{"compound": "NaLiZnS2", "space_group": "P3m1", "method": "HSE06", "mass density [g/cm^3]": 2.875, "mean nearest-neighbour (NN) spacing [angstrom]": 2.448, "lattice parameter a [angstrom]": 3.954, "unit cell dimension c [angstrom]": 6.799, "mean bond length between the S site and its 4 nearest neighbours [angstrom]": 2.403, "measured": "NaLiZnS2 (P-3m1): density 2.885 g/cm³ (calculated from X-ray cell)"}
{"compound": "CsGaCdCl6", "space_group": "P312", "method": "HSE06", "mass density [g/cm^3]": 2.994, "mean nearest-neighbour (NN) spacing [angstrom]": 2.536, "lattice parameter a [angstrom]": 6.597, "unit cell dimension c [angstrom]": 7.765, "mean bond length between the Ga site and its 6 nearest neighbours [angstrom]": 2.384}
{"compound": "Ca3Ag3SbP2", "space_group": "P-6, hexagonal", "method": "r2SCAN", "mass density [g/cm^3]": 5.352, "mean nearest-neighbour (NN) spacing [angstrom]": 2.813, "lattice parameter a [angstrom]": 7.224, "unit cell dimension c [angstrom]": 4.308, "mean bond length between the Sb site and its 9 nearest neighbours [angstrom]": 3.043}
{"compound": "MoVPt2Te8", "space_group": "P2", "method": "r2SCAN+rVV10", "remark": "doubtful", "mass density [g/cm^3]": 8.165, "mean nearest-neighbour (NN) spacing [angstrom]": 2.666, "lattice parameter a [angstrom]": 6.295, "unit-cell parameter b [angstrom]": 7.463, "unit cell dimension c [angstrom]": 6.745, "cell angle beta (conventional cell) [degrees]": 90.75}
{"compound": "Sr3Mg2Ag2As4", "space_group": "P-3m1, trigonal", "method": "HSE06", "mass density [g/cm^3]": 4.966, "mean nearest-neighbour (NN) spacing [angstrom]": 2.817, "lattice parameter a [angstrom]": 4.495, "unit cell dimension c [angstrom]": 15.80, "mean bond length between the Ag site and its 3 nearest neighbours [angstrom]": 2.595}
{"compound": "LaPdGa2", "space_group": "Cmcm, orthorhombic", "method": "r2SCAN", "mass density [g/cm^3]": 7.490, "mean nearest-neighbour (NN) spacing [angstrom]": 2.717, "lattice parameter a [angstrom]": 4.417, "unit-cell parameter b [angstrom]": 17.95, "unit cell dimension c [angstrom]": 4.305, "mean bond length between the Pd site and its 5 nearest neighbours [angstrom]": 2.545}
{"compound": "Co3Ga2B2", "space_group": "Cmmm, orthorhombic", "method": "PBEsol", "mass density [g/cm^3]": 8.296, "mean nearest-neighbour (NN) spacing [angstrom]": 2.109, "lattice parameter a [angstrom]": 2.946, "unit-cell parameter b [angstrom]": 16.83, "unit cell dimension c [angstrom]": 2.727, "mean bond length between the Ga site and its 14 nearest neighbours [angstrom]": 2.629}
{"compound": "LiSnNO", "space_group": "Pmmn, orthorhombic", "method": "PBEsol", "mass density [g/cm^3]": 6.053, "mean nearest-neighbour (NN) spacing [angstrom]": 2.149, "lattice parameter a [angstrom]": 3.149, "unit-cell parameter b [angstrom]": 4.303, "unit cell dimension c [angstrom]": 6.303, "mean bond length between the Sn site and its 6 nearest neighbours [angstrom]": 2.165}
{"compound": "As3NbO7", "space_group": "C2221, orthorhombic", "method": "PBEsol", "mass density [g/cm^3]": 5.027, "mean nearest-neighbour (NN) spacing [angstrom]": 1.891, "lattice parameter a [angstrom]": 7.170, "unit-cell parameter b [angstrom]": 10.96, "unit cell dimension c [angstrom]": 7.222, "average As-site bond length (first coordination sphere) [angstrom]": 2.370}
{"compound": "cubic CaVO3", "method": "PBEsol", "mass density [g/cm^3]": 4.314, "mean nearest-neighbour (NN) spacing [angstrom]": 2.040, "lattice parameter a [angstrom]": 3.768, "mean bond length between the Ca site and its 12 nearest neighbours [angstrom]": 2.665, "measured": "a = 3.76 Å (cubic perovskite); CaVO3 (perovskite type, Pnma): density 4.291 g/cm³ (X-ray cell volume)"}
{"compound": "MnPt6Ni", "space_group": "P4/mmm, tetragonal", "method": "PBEsol", "mass density [g/cm^3]": 18.75, "mean nearest-neighbour (NN) spacing [angstrom]": 2.713, "lattice parameter a [angstrom]": 3.843, "unit cell dimension c [angstrom]": 7.702, "mean bond length between the Mn site and its 12 nearest neighbours [angstrom]": 2.725}
{"compound": "Ni3S4", "space_group": "R-3m", "method": "r2SCAN+rVV10", "mass density [g/cm^3]": 4.824, "mean nearest-neighbour (NN) spacing [angstrom]": 2.193, "lattice parameter a [angstrom]": 3.353, "unit cell dimension c [angstrom]": 32.27, "mean bond length between the S site and its 3 nearest neighbours [angstrom]": 2.200, "measured": "Ni3S4 (Fd-3m): density 4.7458 g/cm³ (300 K)"}
{"compound": "Mn2NiAl3", "space_group": "P4/mmm, tetragonal", "method": "r2SCAN", "mass density [g/cm^3]": 5.357, "mean nearest-neighbour (NN) spacing [angstrom]": 2.556, "lattice parameter a [angstrom]": 2.757, "unit cell dimension c [angstrom]": 10.17, "mean bond length between the Mn site and its 8 nearest neighbours [angstrom]": 2.640}
{"compound": "VNi7", "space_group": "Fm-3m, cubic", "system": "(001)-plane biaxial strain: +3%", "method": "PBEsol", "mass density [g/cm^3]": 8.899, "mean nearest-neighbour (NN) spacing [angstrom]": 2.454, "minimum first-shell coordination distance d_min of Ni [angstrom]": 2.454, "distance from Ni to its farthest first-shell neighbor [angstrom]": 2.537, "relative change in the (001) interplanar spacing [%]": -3.865}
{"compound": "TaNbRu2Co2", "space_group": "Imm2, orthorhombic", "method": "r2SCAN", "mass density [g/cm^3]": 11.84, "mean nearest-neighbour (NN) spacing [angstrom]": 2.558, "lattice parameter a [angstrom]": 4.807, "unit-cell parameter b [angstrom]": 5.004, "unit cell dimension c [angstrom]": 6.926, "mean bond length between the Ta site and its 16 nearest neighbours [angstrom]": 2.907}
{"compound": "Pt3Cu4", "space_group": "R3m, rhombohedral", "method": "PBEsol", "mass density [g/cm^3]": 15.11, "mean nearest-neighbour (NN) spacing [angstrom]": 2.571, "lattice parameter a [angstrom]": 2.677, "unit cell dimension c [angstrom]": 44.59, "mean bond length between the Pt site and its 12 nearest neighbours [angstrom]": 2.695}
{"compound": "AgHg2LaBi2", "space_group": "P-3m1, trigonal", "method": "PBEsol", "mass density [g/cm^3]": 11.41, "mean nearest-neighbour (NN) spacing [angstrom]": 3.098, "lattice parameter a [angstrom]": 5.013, "unit cell dimension c [angstrom]": 7.127, "mean bond length between the Hg site and its 7 nearest neighbours [angstrom]": 3.169}
{"compound": "C4H12AuN2O6", "space_group": "C2/c, monoclinic", "method": "rVV10", "mass density [g/cm^3]": 2.915, "mean nearest-neighbour (NN) spacing [angstrom]": 1.144, "lattice parameter a [angstrom]": 14.54, "unit-cell parameter b [angstrom]": 5.604, "unit cell dimension c [angstrom]": 11.78, "cell angle beta (conventional cell) [degrees]": 115.2}
{"compound": "Ca3GeSe4", "space_group": "P4/mmm, tetragonal", "method": "r2SCAN", "mass density [g/cm^3]": 4.160, "mean nearest-neighbour (NN) spacing [angstrom]": 2.909, "lattice parameter a [angstrom]": 4.149, "unit cell dimension c [angstrom]": 11.80, "mean bond length between the Ge site and its 6 nearest neighbours [angstrom]": 2.919}
{"compound": "BaMn2F6", "space_group": "P-31m, trigonal", "method": "PBEsol", "mass density [g/cm^3]": 4.079, "mean nearest-neighbour (NN) spacing [angstrom]": 2.164, "lattice parameter a [angstrom]": 5.567, "unit cell dimension c [angstrom]": 5.480, "mean bond length between the Ba site and its 6 nearest neighbours [angstrom]": 2.594}
{"compound": "SnPbGe3Si", "space_group": "Cc, monoclinic", "method": "r2SCAN", "mass density [g/cm^3]": 5.869, "mean nearest-neighbour (NN) spacing [angstrom]": 2.528, "lattice parameter a [angstrom]": 7.357, "unit-cell parameter b [angstrom]": 12.74, "unit cell dimension c [angstrom]": 7.355, "cell angle beta (conventional cell) [degrees]": 110.1}
{"compound": "Pb5CdSe3Te3", "space_group": "P3m1, trigonal", "method": "HSE06", "mass density [g/cm^3]": 7.967, "mean nearest-neighbour (NN) spacing [angstrom]": 3.095, "lattice parameter a [angstrom]": 4.431, "unit cell dimension c [angstrom]": 21.67, "mean bond length between the Cd site and its 6 nearest neighbours [angstrom]": 2.999}
{"compound": "AuAg4NiSn2", "space_group": "Amm2", "method": "PBEsol", "mass density [g/cm^3]": 11.12, "mean nearest-neighbour (NN) spacing [angstrom]": 2.792, "lattice parameter a [angstrom]": 4.638, "unit-cell parameter b [angstrom]": 5.704, "unit cell dimension c [angstrom]": 10.44, "mean bond length between the Ag site and its 12 nearest neighbours [angstrom]": 2.906}
{"compound": "ZrNiCuIn", "space_group": "F-43m, cubic", "method": "r2SCAN", "mass density [g/cm^3]": 8.620, "mean nearest-neighbour (NN) spacing [angstrom]": 2.739, "lattice parameter a [angstrom]": 6.324, "mean bond length between the Ni site and its 8 nearest neighbours [angstrom]": 2.739}